DFT results

- CN adsorbed on Ir(111) precovered with 3.9 C per nm², 1.03 nm² cell: rev-vdW-DF2 (remark: the search may have missed a lower arrangement of the layer) shortest bond from adsorbate C to surface Ir 1.96 Å, C-N bond length within the adsorbate 1.17 Å